tetragonal MnNi$_{3}$La$_{2}$Si$_{4}$ (#115) was studied in PET-OMat-S (machine-learned potential), where its incompressibility equals 98 GPa.

Within DFT-r2SCAN, trigonal ZnEu$_{2}$H$_{6}$ (#164) is found to have a formation energy of -0.47 eV per atom.

CsGaTe2 (Ama2) was studied in DFT (LDA) (remark: doubtful: it includes the strain energy of another functional's geometry), where its formation energy equals -0.64 eV per atom.

tetragonal MnCs$_{2}$F$_{5}$ (#123) (ε$_{biax}$ = +0.5% in the (001) plane) was studied in DFT-HSE06 (remark: not the ground state), where its magnetic moment equals 0.50 μ_B/atom.